Q: What does PBEsol give for thortveitite-type Sc2Ge2O7?
A: The calculated band-gap energy is 4.31 eV.

Q: What does LDA give for Nb4S3Se5 (space group P3m1) (-2.4% [1-100] uniaxial strain)?
A: The electronic DOS in a window of about ±0.4 eV centered on the Fermi energy is 0.736 states/eV per atom.

Q: What does mTASK give for TiRuRhAl (space group F-43m) (remark: doubtful: the gap is so narrow that the bands may be crossed or inverted)?
A: The calculated band-gap energy is 0.13 eV.

Q: What does r²SCAN give for MgGe2 (space group R-3m) (on the lattice of MgSi2)?
A: The calculated band-gap energy is 0.00 eV.

Q: What does PET-MAD-S 1.6 (machine-learned potential) give for Ca3S2Se (space group P-3m1) (-3.6% biaxial strain in the (10-10) plane)?
A: The average volume per atom is 23.0 A^3/atom.

Task: estimate the MACE-MPA-0 (machine-learned potential) result for B2SiGe3P2 (space group C2).
Answer: average volume per atom 16.3 A^3/atom

Q: What does r²SCAN give for La4AlGa3 (space group Cm)?
A: The formation enthalpy is -0.63 eV atom⁻¹.

Task: estimate the DSH result for TiSiC2 (space group P3m1).
Answer: calculated minimum direct energy gap 1.924 eV

Task: estimate the Tersoff (force field) result for SiGe (space group P63mc) ((10-10) plane strained biaxially by -0.5%).
Answer: frequency of the lowest Γ-point optical mode (negative values denote imaginary frequencies) 86.24 cm-1

Q: What does MACE-MPA-0 (machine-learned potential) give for Zn2Cd2OTe3 (space group C2) (remark: without LO-TO splitting)?
A: The highest Γ-point phonon frequency is 409 cm-1.

Q: What does r²SCAN give for CuAuSn (space group I4/mmm)?
A: The average volume per atom is 18.1 A^3/atom.

Q: What does MS0 give for AuPbBi (space group F-43m)?
A: The average volume per atom is 27.6 A^3/atom.

Task: estimate the PET-OMat-S (machine-learned potential) result for Ta2Al5Co (space group Cmmm) (remark: not the ground state).
Answer: speed of sound (shear waves, polycrystal) 3.057 km/s and Debye temperature derived from elastic moduli 406.7 K

Task: estimate the HSE06 result for Ti2ZnNi3Al2 (space group P-4m2).
Answer: bulk elastic modulus 160 GPa

Task: estimate the PET-OMat-S (machine-learned potential) result for YTi2Ge2 (space group I4/mmm).
Answer: average volume per atom 19.3 A^3/atom

Q: What does PBEsol give for Sn4SSe3 (space group R-3m)?
A: The frequency of the lowest Γ-point optical mode (negative values denote imaginary frequencies) is 33.02 cm-1.

Task: estimate the PET-MAD-S 1.6 (machine-learned potential) result for Ta2Nb (space group I4/mmm).
Answer: bulk elastic modulus 125 GPa

Q: What does PET-OMAD-S (machine-learned potential) give for Ru2PtAg (space group Pmmm)?
A: The shear modulus (VRH average) is 96.49 GPa, the aggregate Young's modulus Y (VRH) is 252.4 GPa, the νH is 0.308, the polycrystalline longitudinal sound velocity is 4.903 km/s, the speed of sound (shear waves, polycrystal) is 2.584 km/s and the Debye temperature derived from elastic moduli is 352.7 K.

Task: estimate the HSE06 result for In2GaAlAs3P (space group Cm) ((001) plane strained biaxially by +1%).
Answer: calculated minimum direct energy gap 1.230 eV, E_strain 1.876 meV/atom and mean in-plane normal stress in the tension-positive convention 1.197 GPa

Task: estimate the HSE06 result for Ir4Sn3Pb5 (space group P-43m).
Answer: bulk elastic modulus 109 GPa

As measured, VO2 (phase not stated) has a band gap of 0.6 eV (approximate value).
Task: estimate the HSE06 result for paramontroseite VO2 (space group Pnma) (remark: doubtful).
Answer: calculated band-gap energy 1.20 eV

Task: estimate the MACE-MPA-0 (machine-learned potential) result for In4SnO8 (space group C2/m).
Answer: average volume per atom 15.0 A^3/atom

Q: What does r2SCAN+rVV10 give for Hf2ZrTiSe8 (space group C2/m)?
A: The harmonic average of the effective mass of holes over crystal directions is 0.233 m₀.

In experiments on unstrained Si (diamond, Fd-3m), the smallest direct gap is 3.4 eV (approximate).
Q: What does CAM-B3LYP give for hexagonal diamond Si (space group P63/mmc) (+0.75% biaxial strain in the (0001) plane)?
A: The calculated minimum direct energy gap is 4.351 eV, the E_strain is 1.574 meV/atom and the mean in-plane normal stress in the tension-positive convention is 1.863 GPa.